DFT (r2SCAN) predicts that trigonal Ba2La3Ti3NbO15 (P3c1) has an E(VB) − E(VB−1) of 0.00 eV.

r2SCAN+rVV10 gives triclinic C15H15NO6S (P-1) an E(VB) − E(VB−1) of 0.02 eV.

DFT (r2SCAN) gives β-B6O an E(VB) − E(VB−1) of 0.00 eV.

r2SCAN+rVV10 gives triclinic C13H14N2O5S (P-1) an E(VB) − E(VB−1) of 0.07 eV.

DFT (r2SCAN) predicts that rhombohedral BaCO3 (R3m) has an E(VB) − E(VB−1) of 1.09 eV.

DFT (r2SCAN) gives KSc(SeO3)2 (Pnma) an E(VB) − E(VB−1) of 0.19 eV.

DFT (r2SCAN) gives trigonal ordered K1.5Li0.5CrO4 (P-3m1) an E(VB) − E(VB−1) of 0.00 eV.

DFT (r2SCAN) gives hexagonal RbGa(HPO3)2 (P63mc) an E(VB) − E(VB−1) of 0.00 eV.

r2SCAN+rVV10 predicts that BaAl2Se2S2 (Cccm) has an E(VB) − E(VB−1) of 0.19 eV.

r2SCAN+rVV10 predicts that orthorhombic Rb2InP (Amm2) has an E(VB) − E(VB−1) of 0.79 eV.

r2SCAN+rVV10 predicts that triclinic C12H18Cl4N4Zn (P-1) has an E(VB) − E(VB−1) of 0.07 eV.

r2SCAN+rVV10 predicts that Ba2CeAg2S5 (C2/m) has an E(VB) − E(VB−1) of 0.19 eV.

r2SCAN+rVV10 predicts that hexagonal LiAl2(OH)6Cl (P63/mcm) has an E(VB) − E(VB−1) of 0.00 eV.

DFT (r2SCAN) predicts that Zr2Ir2BiSb (Pm) has an E(VB) − E(VB−1) of 0.00 eV.

r2SCAN+rVV10 gives monoclinic Ba2SiAs2 (P21/c) an E(VB) − E(VB−1) of 0.39 eV.

r2SCAN+rVV10 gives cubic Fr2NaLuCl6 (Fm-3m) an E(VB) − E(VB−1) of 0.00 eV.

DFT (r2SCAN) gives monoclinic Cs3(HPO4)(H2PO4) (Cm) an E(VB) − E(VB−1) of 0.29 eV.

r2SCAN+rVV10 predicts that orthorhombic Cs2CdTe2 (Ibam) has an E(VB) − E(VB−1) of 0.00 eV.

DFT (r2SCAN) gives orthorhombic ordered Rb0.5Li0.5LaO2 (Cmcm) an E(VB) − E(VB−1) of 0.00 eV.

r2SCAN+rVV10 predicts that Zn4Te3Se (P-43m) has an E(VB) − E(VB−1) of 0.00 eV.

DFT (r2SCAN) predicts that orthorhombic SrCa2H6 (Immm) has an E(VB) − E(VB−1) of 2.40 eV.

r2SCAN+rVV10 predicts that Na2Pb3Cl8 (C2/m) has an E(VB) − E(VB−1) of 0.06 eV.

DFT (r2SCAN) gives rhombohedral RbNa2Cu3As2 (R-3m) an E(VB) − E(VB−1) of 0.00 eV.

r2SCAN+rVV10 predicts that hexagonal Cs3Zr2I9 (P63/mmc) has an E(VB) − E(VB−1) of 0.00 eV.

r2SCAN+rVV10 predicts that orthorhombic LaBiSe3 (Cmcm) has an E(VB) − E(VB−1) of 0.70 eV.

DFT (r2SCAN) gives tetragonal Ba3In2O5Te (P4/mmm) an E(VB) − E(VB−1) of 0.00 eV.

DFT (r2SCAN) predicts that cubic BaF2 (Fm-3m) has an E(VB) − E(VB−1) of 0.00 eV.

DFT (r2SCAN) gives rhombohedral Nd4Ge3S12 (R3c) an E(VB) − E(VB−1) of 0.00 eV.

DFT (r2SCAN) predicts that La3PdGa5O14 (P321) has an E(VB) − E(VB−1) of 0.00 eV.

r2SCAN+rVV10 predicts that triclinic C38H36 (P-1) has an E(VB) − E(VB−1) of 1.08 eV.

DFT (r2SCAN) predicts that Li2MgTeSe4 (Imma) has an E(VB) − E(VB−1) of 0.25 eV.

DFT (r2SCAN) gives SrMoO3(SeO3) (P-1) an E(VB) − E(VB−1) of 0.01 eV.